r2SCAN ΔSCF on r2SCAN+rVV10 geometries predicts that a surface Ir atom (bonded to O and 9 Ir, and to Ru of the adsorbate; 1.2 Å below the adsorbate-free surface's top heavy atom) beside the adsorbed product of the step Ru(EtCp)2 → Ru(EtCp)* + EtCp* on Ir(111), with a quarter layer of O in fcc hollows (2×2) (coverage 0.98 per nm²) (remark: its lab check passed, but had no case like this; the product may have lower forms) has a core-level Ir 4f7/2 binding energy (from the Fermi level, calibrated to one measured line) of 60.95 eV, a core-level Ir 4f7/2 binding-energy shift (relative to the substrate's own line) of 0.14 eV, an initial-state part of the Ir 4f7/2 shift (relative to the substrate's own line) of 0.09 eV and a final-state (screening) part of the Ir 4f7/2 shift (relative to the substrate's own line) of 0.05 eV.